First-principles data

compound, symmetry, system, expt., method, remark, result
GaAl2N2P, P21, "+3% uniaxial strain along [100], other dimensions held", -, PBEsol+D3, -, mh* (harmonic average over directions) 0.449 m0
O3-NaRhO2, R-3m, -, -, PBEsol, doubtful, mh* (harmonic average over directions) 5.433 m0
Cd2ZnS3, I-4m2, +3% uniaxial strain along [100], -, LDA, -, mh* (harmonic average over directions) 0.321 m0; energy difference ΔE with respect to the unstrained lattice 3.891 meV atom⁻¹; applied uniaxial stress (σ > 0 for tension) 1.882 GPa
Al3PN2, "Cmc2_1, #36", -, -, PBE, doubtful, mh* (harmonic average over directions) 1.668 m0
ZrCl4 (zirconium(IV) chloride), "P2/c, #13", uniaxial strain ∥ [100]: -2%, -, PBE+D3(BJ), doubtful, mh* (harmonic average over directions) 1.871 m0
PbZnSe2, "R3m, #160", -, -, PBE, -, mh* (harmonic average over directions) 0.525 m0
Ge3SnZr2O9, "Cmmm, #65", at a pressure of 12 GPa, -, PBEsol, doubtful, mh* (harmonic average over directions) 1.386 m0
Na2Hf3Cl8, "R3m, #160", "+4.5% biaxial strain in (11-20), no Poisson relaxation", -, PBEsol, doubtful: the gap is so narrow that the bands may be inverted, mh* (harmonic average over directions) 1.763 m0
ordered Mg0.5Cd0.5Te, "P3m1, #156", under biaxial strain of +0.75% in the (0001) plane, -, PBEsol, -, mh* (harmonic average over directions) 0.366 m0; energy difference ΔE with respect to the unstrained lattice 0.696 meV atom⁻¹; mean in-plane stress σ∥ (positive = tensile) 0.493 GPa
AlGaS3, R32, -, -, LDA, -, mh* (harmonic average over directions) 0.574 m0; Hill-averaged shear modulus GH 46.08 GPa; Young's modulus (Voigt–Reuss–Hill average) 120.3 GPa; C11 176.0 GPa; C12 78.83 GPa
3R-molybdenum diselenide, -, "+1.5% biaxial strain in (0001), no Poisson relaxation", "MoSe2 (phase not stated): hole mass = 0.75 m_e (monolayer, spin-resolved, heavier of two spin-split valence bands)", PBE+D3(BJ), -, mh* (harmonic average over directions) 0.820 m0; energy difference ΔE with respect to the unstrained lattice 5.829 meV atom⁻¹; mean in-plane stress σ∥ (positive = tensile) 3.232 GPa
ordered Ga0.6Al0.4P0.4As0.6, "R3m, #160", -, -, PBE, -, mh* (harmonic average over directions) 0.156 m0